First-principles data

With DFT-r2SCAN, we obtain for NaGdO2 (space group I41/amd) a density of 6.22 g/cm³, an energy above competing phases of -117 meV/atom and a cohesive energy of 5.65 eV/atom.

Calculations on H in W doped with 20 ppm Ti at T = 270 °C with DFT-PBE yield a trap's binding energy of 0.322 eV.

With DFT-r2SCAN, we obtain for lanarkite-type Pb2O(SeO4) a volume of 17 Å³ per atom.

With DFT-r2SCAN, we obtain for ordered Cs0.4Li0.6F (space group P321) a calculated least direct gap of 6.27 eV.

With DFT-r2SCAN, we obtain for Hf3N4 (hafnium(IV) nitride) (space group C2/m) a mean surface energy of the equilibrium shape of 1.40 J/m², a share of the equilibrium shape on its main form of face of 47 %, a flatness of the equilibrium shape of 1.16, an elongation of the equilibrium shape of 1.11, a sphericity of the equilibrium shape of 0.85 and a formation energy of a 5 nm particle of -1.712 eV per atom.

Calculations on the (111) surface plane of fcc rhodium monohydride (alternate slab termination) with DFT-r2SCAN yield a work function of 5.3 eV.

Calculations on PbVO3Cl (space group Pca21) (nonmagnetic calculation) with r2SCAN+rVV10 yield a volume of 15 Å³ per atom.

With r2SCAN+rVV10, we obtain for WS3 (tungsten trisulphide) (space group P21/m) a formation energy of -0.4 eV per atom.